Simulation summary

[GGA-PBE] HfNi₂GaAs(100) surface (space group I4mm, no. 107), 5.7 Å slab: surface energy = 1.49 J m-2
[MACE-MPA-0 (machine-learned potential)] TaNbAsP (space group Imm2), (010) surface, 5.1 Å film: surface energy = 2.19 J m-2
[GGA-PBE] zinc-blende cadmium sulfide(110) surface (space group F4̄3m, no. 216), 12.6 Å slab: surface energy = 0.35 J m-2
[GGA-PBEsol] Cu₂NiSn(010) surface (space group P2₁/m, no. 11), 6.4 Å slab: surface energy = 1.25 J m-2
[PW91] PbSnSTe (space group R3m), (11-20) surface, 8.8 Å film (remark: doubtful: it includes the strain energy of another functional's geometry): surface energy = 0.18 J m-2
[GGA-PBEsol] SnOS(001) surface (space group P2₁3, no. 198), 11.5 Å slab: surface energy = 0.73 J m-2
[RPBE+D3] In2Al2N3P (space group Cm), (010) surface, 3.5 Å film (remark: doubtful: it includes the strain energy of another functional's geometry): surface energy = 1.09 J m-2
[SevenNet-0+D3(BJ) (machine-learned potential)] ferroelectric lithium tantalate(112̄0) surface (space group R3c, no. 161), 5.1 Å slab: surface energy = 1.32 J m-2
[PET-MAD-S 1.6 (machine-learned potential)] PtPdSi₂(100) surface (space group Pmn2₁, no. 31), 7.1 Å slab: surface energy = 1.53 J m-2
[PBEsol+D3(BJ)] rock-salt ZnO (space group Fm-3m), (001) surface, 12.8 Å film: surface energy = 1.49 J m-2
[GGA-PBEsol] Ag₂InN₂I(100) surface (space group I4̄m2, no. 119), 6.4 Å slab: surface energy = 0.65 J m-2
[PET-OMAD-S (machine-learned potential)] fcc silver(110) surface, 8.8 Å slab: surface energy = 1.23 J m-2; vs experiment: Ag (Fm-3m): mean surface energy 1.13 J/m² (solid-vapor)
[GGA-PBE] RuNiAl₂(110) surface (space group P4/mmm, no. 123), 8.4 Å slab (remark: doubtful: it includes the strain energy of another functional's geometry): surface energy = 1.91 J m-2
[GGA-PBEsol] B1 scandium nitride(001) surface, 11.3 Å slab (remark: doubtful: it includes the strain energy of another functional's geometry): surface energy = 1.38 J m-2
[SevenNet-0 (machine-learned potential)] ordered Mg₀.₅Zn₀.₅O(010) surface (space group C2/m, no. 12), 7.6 Å slab: surface energy = 1.79 J m-2
[SevenNet-l3i5 (machine-learned potential)] AuSn₂(100) surface (space group Pbca, no. 61), 3.5 Å slab: surface energy = 0.32 J m-2
[PET-OMat-S (machine-learned potential)] Si3C (space group Imm2), (110) surface, 12.9 Å film: surface energy = 1.41 J m-2
[MACE-MPA-0 (machine-learned potential)] ordered Zr₀.₅Ti₀.₅O₂(001) surface (space group P2₁, no. 4), 5.1 Å slab: surface energy = 1.87 J m-2
[GGA-PBE] MgSb2 (space group P21/m), (100) surface, 9.1 Å film (remark: doubtful: it includes the strain energy of another functional's geometry): surface energy = 0.39 J m-2
[LDA] Ti₄CN(100) surface (space group C2/m, no. 12), 4.5 Å slab (remark: doubtful: it includes the strain energy of another functional's geometry): surface energy = 2.29 J m-2
[LDA] LiMgH₃(112̄0) surface (space group R3c, no. 161), 9.9 Å slab (remark: doubtful: it includes the strain energy of another functional's geometry): surface energy = 0.75 J m-2
[PET-OMat-S (machine-learned potential)] GaAl₂P₃(112̄0) surface (space group P3m1, no. 156), 7.7 Å slab: surface energy = 0.84 J m-2
[GGA-PBE] NbSiC₂(112̄0) surface (space group P6₃mc, no. 186), 4.8 Å slab: surface energy = 1.64 J m-2
[PBEsol+U] TiO2(B) (space group C2/m), (100) surface, 11.5 Å film (remark: doubtful: it includes the strain energy of another functional's geometry): surface energy = 0.90 J m-2; vs experiment: TiO2 (rutile, P42/mnm): mean surface energy 2.2 J/m² (calorimetry)
[GGA-PBE] GeSi₂N₄(010) surface (space group P2₁/m, no. 11), 7.4 Å slab (remark: doubtful: it includes the strain energy of another functional's geometry): surface energy = 2.39 J m-2
[LDA] ordered Sc₀.₅In₀.₅N(110) surface (space group P4/mmm, no. 123), 4.6 Å slab (remark: doubtful: it includes the strain energy of another functional's geometry): surface energy = 1.24 J m-2
[GGA-PBEsol] ScAlO3 (space group R3m), (11-20) surface, 9.6 Å film: surface energy = 1.38 J m-2
[MACE-MPA-0 (machine-learned potential)] ordered Zr₀.₅Ti₀.₅Cu(110) surface (space group P4/mmm, no. 123), 6.7 Å slab: surface energy = 1.55 J m-2
[optB88-vdW] PdSeS (space group Pca21), (010) surface, 17.1 Å film (remark: doubtful: it includes the strain energy of another functional's geometry): surface energy = 0.75 J m-2
[revPBE+D3] InGa₂Sb₃(112̄0) surface (space group P3m1, no. 156), 4.4 Å slab (remark: doubtful: it includes the strain energy of another functional's geometry): surface energy = 0.53 J m-2
[rev-vdW-DF2] WPtPd(100) surface (space group Imm2, no. 44), 5.5 Å slab (remark: doubtful: it includes the strain energy of another functional's geometry): surface energy = 2.54 J m-2
[PBE+D4] monoclinic gallium oxide(100) surface, 6.1 Å slab (remark: doubtful: it includes the strain energy of another functional's geometry): surface energy = 0.82 J m-2